{"formula": "MgGaBSe2STe", "sg": "P1, no. 1", "xc": "PBEsol", "remark": "doubtful", "harmonic mean of the directional hole effective masses [m₀]": 1.042}
{"formula": "BaCuPTe4", "sg": "I-4", "xc": "TASK", "harmonic mean of the directional hole effective masses [m₀]": 0.436}
{"formula": "pyrite-type platinum pernitride", "case": "-1% biaxial strain in the (111) plane", "xc": "r2SCAN", "harmonic mean of the directional hole effective masses [m₀]": 0.272, "E_strained − E_unstrained [meV atom⁻¹]": 3.244, "avg. in-plane stress (+ = tension) [GPa]": -5.635}
{"formula": "InGa6N7", "sg": "R3m, no. 160", "case": "-1.5% uniaxial strain along [1-100], other dimensions held", "xc": "r2SCAN", "harmonic mean of the directional hole effective masses [m₀]": 0.610, "E_strained − E_unstrained [meV atom⁻¹]": 3.063, "uniaxial stress (+ tensile, − compressive) [GPa]": -5.216}
{"formula": "CaCO3", "sg": "Pmmn", "case": "on the lattice of SrCO3", "xc": "PBEsol", "remark": "doubtful", "harmonic mean of the directional hole effective masses [m₀]": 1.807}
{"formula": "RbAuCl4", "sg": "P21/c", "case": "on the lattice of KAuCl4", "xc": "PBEsol", "remark": "doubtful", "harmonic mean of the directional hole effective masses [m₀]": 2.543}
{"formula": "C11H17NS3", "sg": "P1, no. 1", "xc": "HSE06+D3", "remark": "doubtful", "harmonic mean of the directional hole effective masses [m₀]": 4.316}
{"formula": "Ga3Se2S", "sg": "P3m1", "xc": "TASK", "harmonic mean of the directional hole effective masses [m₀]": 0.555}
{"formula": "ZnO (zinc(II) oxide)", "sg": "P3m1, no. 156", "case": "+2.4% biaxial strain in the (0001) plane", "xc": "PBEsol", "harmonic mean of the directional hole effective masses [m₀]": 0.366, "median photon energy of the optical transitions [eV]": 5.652, "E_strained − E_unstrained [meV atom⁻¹]": 9.270, "avg. in-plane stress (+ = tension) [GPa]": 5.305, "experimental value": "unstrained ZnO (wurtzite, P63mc): hole mass 0.59 m_e"}
{"formula": "KBrI6", "sg": "R-3m, no. 166", "xc": "r2SCAN", "remark": "doubtful: it relaxed to a cell whose proportions differ from the given one's by over 8%", "harmonic mean of the directional hole effective masses [m₀]": 2.119, "median photon energy of the optical transitions [eV]": 3.236}
{"formula": "C14H10", "sg": "P21", "case": "at 3 GPa", "xc": "rVV10", "remark": "doubtful: the cell isn't fully relaxed", "harmonic mean of the directional hole effective masses [m₀]": 1.652}
{"formula": "C12H8AuN5O3", "sg": "C2, no. 5", "case": "-1.5% biaxial strain in the (001) plane", "xc": "r2SCAN+D4+SOC", "remark": "doubtful", "harmonic mean of the directional hole effective masses [m₀]": 2.101}
{"formula": "orthorhombic potassium aluminate", "case": "+1.6% biaxial strain in the (001) plane", "xc": "HLE16", "remark": "doubtful", "harmonic mean of the directional hole effective masses [m₀]": 4.786}
{"formula": "BaSBr", "sg": "C2/m, no. 12", "xc": "LDA", "remark": "doubtful", "harmonic mean of the directional hole effective masses [m₀]": 0.983}
{"formula": "C31H19N3", "sg": "Cc, no. 9", "case": "at 4.5 GPa", "xc": "r2SCAN+D3(BJ)", "remark": "doubtful: the cell isn't fully relaxed", "harmonic mean of the directional hole effective masses [m₀]": 2.289}
{"formula": "CsLuCl2Br2", "sg": "R3m, no. 160", "case": "at 2 GPa", "xc": "AM05", "harmonic mean of the directional hole effective masses [m₀]": 1.458}
{"formula": "Be2Zn3S3Te2", "sg": "R3m, no. 160", "case": "+5.4% shear strain between [0001] and [1-100]", "xc": "PBEsol", "harmonic mean of the directional hole effective masses [m₀]": 0.311, "E_strained − E_unstrained [meV atom⁻¹]": 5.104, "τ [GPa]": 1.480}
{"formula": "BaCu2TiS4", "sg": "I222, no. 23", "case": "at 4.5 GPa", "xc": "LDA", "harmonic mean of the directional hole effective masses [m₀]": 0.309}
{"formula": "C2H6Mg", "sg": "P21/c, no. 14", "xc": "rVV10", "harmonic mean of the directional hole effective masses [m₀]": 1.939}
{"formula": "alpha-mercurous molybdate", "sg": "C2/c, no. 15", "xc": "r2SCAN", "harmonic mean of the directional hole effective masses [m₀]": 0.589}
{"formula": "C6H8O4", "sg": "P1, no. 1", "case": "at 2 GPa", "xc": "LDA", "harmonic mean of the directional hole effective masses [m₀]": 3.435}
{"formula": "SrCu2O2", "sg": "I41/amd, no. 141", "xc": "LDA", "harmonic mean of the directional hole effective masses [m₀]": 0.752}
{"formula": "CdPbO2", "sg": "Pmm2, no. 25", "case": "at 8 GPa", "xc": "rVV10", "harmonic mean of the directional hole effective masses [m₀]": 0.592}
{"formula": "Mg2HgZn2Se5", "sg": "R3m", "xc": "r2SCAN", "harmonic mean of the directional hole effective masses [m₀]": 0.351}
{"formula": "Mg2Zn2TeS3", "sg": "Cm, no. 8", "xc": "rMS-RPBEl", "remark": "doubtful", "harmonic mean of the directional hole effective masses [m₀]": 0.441}
{"formula": "CuAlF4", "sg": "P-43m, no. 215", "case": "at 4 GPa", "xc": "LDA", "remark": "doubtful", "harmonic mean of the directional hole effective masses [m₀]": 7.255}
{"formula": "SnGeSc4Se8", "sg": "R3m, no. 160", "xc": "PBEsol", "harmonic mean of the directional hole effective masses [m₀]": 0.743}
{"formula": "C4H9PO4S", "sg": "Pc, no. 7", "xc": "optB88-vdW", "harmonic mean of the directional hole effective masses [m₀]": 1.918}
{"formula": "orthorhombic yttrium orthoaluminate", "case": "+1% biaxial strain in the (001) plane", "xc": "r2SCAN", "harmonic mean of the directional hole effective masses [m₀]": 1.192, "E_strained − E_unstrained [meV atom⁻¹]": 2.168, "avg. in-plane stress (+ = tension) [GPa]": 3.662}
{"formula": "C4H6N2Se3", "sg": "P21/c, no. 14", "case": "on the lattice of C4H6N2S3", "xc": "mBEEF", "harmonic mean of the directional hole effective masses [m₀]": 2.898}
{"formula": "YAlCl6", "sg": "C2", "case": "+1% biaxial strain in the (001) plane", "xc": "r2SCAN+D3(BJ)", "remark": "doubtful", "harmonic mean of the directional hole effective masses [m₀]": 2.147}
{"formula": "In2Ga3Al3Sb8", "sg": "P3m1", "xc": "r2SCAN", "remark": "doubtful: the gap is so narrow that the bands may be inverted", "harmonic mean of the directional hole effective masses [m₀]": 0.104}